First-principles data

HSE06-D3(BJ)//r2SCAN+rVV10 with a ωB97M-V cluster correction run on a-SiO2 (4.1 OH/nm²), reaction O-H* + SiH(NMe2)3 → O-Si(NMe2)3* + H2 (first ligand exchange), 1.45 nm² cell (remark: r2SCAN+rVV10 missed its lab check on barriers; one patch of a glass that a learned potential made) finished: energy barrier relative to the adsorbed reactants = 1.86 eV, transition-state energy relative to the separated reactants = 0.54 eV, back-reaction barrier from the surface-bound products = 2.28 eV
r2SCAN run on amorphous InGaZnO4 quenched at 3 K/ps, O atom (bonded to 2 In and 1 Ga; 2.44 Å from the defect) at an O vacancy holding two H (charge +2; as one H on metal and a hydroxyl; the missing O was bonded to 3 In and 1 Zn; nearest metals In at 2.1 Å, In at 2.1 Å, In at 2.6 Å, Zn at 2.7 Å and Ga at 3.2 Å) (remark: such values missed their lab check; a learned potential made the glass) finished: nuclear quadrupole coupling constant C_Q of ¹⁷O = 5.31 MHz, electric-field-gradient (EFG) asymmetry η = 0.47